Calculated properties

Compound	Space group	Theory	Volume [Å³/atom]
SrAl2HfO6	P4/mmm, tetragonal	PW91	10.3